Computed values

With HSE06 on r²SCAN geometries, we obtain for a Zn atom (bonded to 5 O; to 4 O without the defect; 3.68 Å from the defect) at interstitial H (charge -1; as a hydroxyl; nearest metals Zn at 2.4 Å, Ga at 2.5 Å, Ga at 2.7 Å, Zn at 2.9 Å and Zn at 2.9 Å) in amorphous InGaZnO4 (remark: such values missed their lab check; a learned potential made the glass; it may ionize in a larger cell; metals trap two of the electrons, and in HSE06 such forms are almost never as stable as charge +1; the sign means little, as η is near 1) a ⁶⁷Zn quadrupole coupling constant (C_Q) of -23.0 MHz. With rev-vdW-DF2, we obtain for the BH2Cl adsorbate on W(110) a ΔE_ZPE upon adsorption of 0.03 eV, a sum of net atomic Bader charges over the adsorbate of -0.78 e, a change in work function due to adsorption of one adsorbate per 1.14 nm² of -0.18 eV and a maximum harmonic vibrational wavenumber of the adsorbate of 1967 1/cm.